Computed values

At the PET-OMat-S (machine-learned potential) level, the neutral Pt(Ni) defect in orthorhombic PtNiSi2 (space group Pmc21) (32-atom cell, from the pure elements) shows a formation energy of -0.29 eV.
According to DFT-LDA, the neutral V(S) defect in tetragonal titanium disulphide (TiS2) (space group I41/amd) (24-atom cell, S-rich) (remark: doubtful: it includes the strain energy of another functional's geometry) has a formation energy of 2.26 eV.
According to r2SCAN+D3(BJ), the neutral V(N) defect in beta-zirconium nitride iodide (24-atom cell, from the pure elements) has a formation energy of 3.54 eV.
At the vdW-DF-cx level, the neutral P(As) defect (next to 2 Al and 2 In) in monoclinic In2AlPAs2 (space group Cm) (36-atom cell, from the pure elements) (remark: doubtful: it includes the strain energy of another functional's geometry) shows a formation energy of 0.00 eV.
At the GGA-PBEsol level, the neutral V(Pb) defect (site 1 of 2) in rhombohedral ordered PbHf0.5Zr0.5O3 (space group R3m) (30-atom cell, from the pure elements) shows a formation energy of 4.97 eV.
According to r2SCAN meta-GGA, the neutral V(Fe) defect in half-Heusler niobium iron antimonide (24-atom cell, from the pure elements) has a formation energy of 2.51 eV.
According to GGA-PBEsol, a neutral O interstitial in CdBe4S3Se2 (space group R3m) (40-atom cell, from the pure elements) has a formation energy of -0.34 eV.
At the MACE-MPA-0 (machine-learned potential) level, the neutral Li(i) defect in rhombohedral ordered In0.5Ga0.5AlO3 (space group R3) (40-atom cell, from the pure elements) shows a formation energy of -0.10 eV.
According to GGA-PBEsol, the neutral Cu(i) defect in B1 lead monotelluride (32-atom cell, Te-rich) has a formation energy of 0.82 eV.
According to SevenNet-l3i5 (machine-learned potential), the neutral V(N) defect (site 1 of 6) in monoclinic GaAl2N3 (space group Cm) (36-atom cell, from the pure elements) has a formation energy of 4.43 eV.
At the RPBE level, the neutral V(Ge) defect (site 6 of 6) in rhombohedral Ge5Si (space group R3) (24-atom cell, Ge-rich) (remark: doubtful) shows a formation energy of 2.31 eV.
According to SevenNet-0+D3(BJ) (machine-learned potential), a neutral Ta vacancy in NaTaN2 (space group R-3m) (28-atom cell, from the pure elements) has a formation energy of 11.66 eV.
At the r2SCAN+SOC level, the neutral Ti(Hf) defect (site 1 of 2) in triclinic Hf3ZrTi2N6 (space group P-1) (24-atom cell, from the pure elements) (remark: doubtful: it includes the strain energy of another functional's geometry) shows a formation energy of 0.02 eV.
At the r2SCAN+rVV10 level, the neutral V(Nb) defect in cubic niobium(II) oxide (NbO) (space group Pm-3m) (24-atom cell, O-rich) (remark: doubtful: it includes the strain energy of another functional's geometry) shows a formation energy of -2.58 eV.
At the r2SCAN+rVV10 level, a neutral Si vacancy in B20 CoSi (space group P213) (32-atom cell, Si-rich) shows a formation energy of 2.32 eV.
At the SCAN level, the neutral V(O) defect (site 1 of 3) in monoclinic GeSi2O6 (space group C2) (36-atom cell, from the pure elements) (remark: doubtful: it includes the strain energy of another functional's geometry) shows a formation energy of 4.38 eV.
At the DFT-LDA level, the neutral V(Se) defect (site 5 of 5) in trigonal ordered GaSe0.625S0.375 (space group P3m1) (48-atom cell, from the pure elements) (remark: doubtful: it includes the strain energy of another functional's geometry) shows a formation energy of 2.86 eV.
According to SevenNet-l3i5 (machine-learned potential), a neutral Sb-on-Se antisite in a sheet of Sb2SeTe2 (35-atom cell, from the pure elements) has a formation energy of 0.70 eV.
According to PET-OMat-S (machine-learned potential), the neutral V(Al) defect (site 3 of 4) in orthorhombic Ta3Al5 (space group Pmmm) (32-atom cell, Al-rich) has a formation energy of 1.36 eV.
At the PET-OMat-S (machine-learned potential) level, the neutral Ga(As) defect in gallium monoarsenide (GaAs) (32-atom cell, As-rich) shows a formation energy of 2.53 eV.
At the revPBE level, a neutral Sn-on-Co antisite in quaternary Heusler MnCoNiSn (space group F-43m) (32-atom cell, from the pure elements) (remark: doubtful: it includes the strain energy of another functional's geometry) shows a formation energy of 3.12 eV.
According to PET-OMat-S (machine-learned potential), a neutral H interstitial in rock-salt BaSe (space group Fm-3m) (32-atom cell, Se-rich) has a formation energy of 1.16 eV.
At the r2SCAN+SOC level, the neutral V(Zn) defect (next to 2 Cd, 2 Li, 6 Pt and 2 Zn) in tetragonal LiPt3CdZn3 (space group P-4m2) (32-atom cell, from the pure elements) (remark: doubtful: it includes the strain energy of another functional's geometry) shows a formation energy of 1.58 eV.
At the r2SCAN+SOC level, the neutral Th(i) defect in tetragonal ThRhSi3 (space group I4mm) (25-atom cell, from the pure elements) (remark: doubtful: it includes the strain energy of another functional's geometry) shows a formation energy of 7.15 eV.